Crystal, Space group, Functional, Remark, ΔH_mix relative to Ca3InO (Pm-3m) and Mg3InO (Pm-3m) [meV per atom]
CaMg2InO, P4/mmm, DFT-PBEsol, doubtful: the cell and its end members may not have kept one structure, 5.682